{"compound": "amorphous SiO2 with 4.1 OH/nm²", "system": "reaction O-[C4H12NSi]* + HfCp(NMe2)3 → O-Hf(C5H5)(NMe2)2* + [C4H12NSi]NMe2 (HfCp(NMe2)3 = (cyclopentadienyl)tris(dimethylamido)hafnium) at a full inhibitor layer of bis(dimethylamino)dimethylsilane (bound by SiMe2(NMe2)2 + H* → SiC4H12N* + C2H7N; 2.1 per nm²), less one molecule per cell,, 1.45 nm² surface unit cell", "method": "ωB97M-V//r2SCAN+rVV10", "remark": "not checked against measurements; one patch of a glass that a learned potential made; the reference layer relaxed to a lower form; the slab has a lower form", "saddle-point energy relative to the isolated reactants [eV]": 0.96, "surface reaction barrier starting from the adsorbed state [eV]": 1.94, "reaction energy from the separated reactants to the adsorbed products [eV]": -0.45, "overall reaction energy, separated reactants to separated products [eV]": -0.60}